Cd27Te19Se8 [F-43m] was studied in DFT-HSE06, where its theoretical direct gap E_g^dir equals 1.19 eV.
Within DFT-HSE06, ZnBe2Se3 [Cc] is found to have a theoretical direct gap E_g^dir of 3.83 eV.
Within DFT-HSE06, Al6C3N2 [R-3m] is found to have a theoretical direct gap E_g^dir of 1.23 eV.
Within DFT-HSE06, HfMo6S14Cl12 [C2/m] is found to have a theoretical direct gap E_g^dir of 2.92 eV.
Within DFT-HSE06, BaLaAlTiO6 [F-43m] is found to have a theoretical direct gap E_g^dir of 4.52 eV, a theoretical band-gap energy (incl. SOC) of 4.50 eV, a volumetric mass density of 6.34 g/cc and a decomposition energy (negative if stable) of 54 meV/atom.
Within DFT-HSE06, CuNi3O7 [Cm] is found to have a theoretical direct gap E_g^dir of 2.51 eV, a volumetric mass density of 4.06 g/cc and a decomposition energy (negative if stable) of 424 meV/atom.
Ba3Si4Se [Pnma] was studied in DFT-HSE06, where its theoretical direct gap E_g^dir equals 1.90 eV and its theoretical band-gap energy (incl. SOC) equals 1.83 eV.
Sr3La3Zn2RuO12 [Cm] was studied in DFT-HSE06, where its theoretical direct gap E_g^dir equals 1.95 eV.
Within DFT-HSE06, NaLi3Si4O10 [C2/m] is found to have a theoretical direct gap E_g^dir of 6.19 eV.
YBi3O6 [Im-3m] was studied in DFT-HSE06, where its theoretical direct gap E_g^dir equals 3.37 eV.
Within DFT-HSE06, HfGe2O6 [P42/mnm] is found to have a theoretical direct gap E_g^dir of 4.37 eV.
MgSn3O7 [P-1] was studied in DFT-HSE06, where its theoretical direct gap E_g^dir equals 3.42 eV, its theoretical band-gap energy (incl. SOC) equals 3.34 eV, its volumetric mass density equals 6.29 g/cc and its decomposition energy (negative if stable) equals 40 meV/atom.
Na3Ga3SiSe8 [P-1] was studied in DFT-HSE06, where its theoretical direct gap E_g^dir equals 2.72 eV.
Within DFT-HSE06, K3Sr2Ca2Bi3F20 [Cmmm] is found to have a theoretical direct gap E_g^dir of 6.08 eV.
Li6O2Te [Pbam] was studied in DFT-HSE06, where its theoretical direct gap E_g^dir equals 2.87 eV, its theoretical band-gap energy (incl. SOC) equals 2.82 eV, its volumetric mass density equals 2.85 g/cc and its decomposition energy (negative if stable) equals 65 meV/atom.
CuGaSi2P4 [I-42m] was studied in DFT-HSE06, where its theoretical direct gap E_g^dir equals 1.26 eV and its theoretical band-gap energy (incl. SOC) equals 1.21 eV.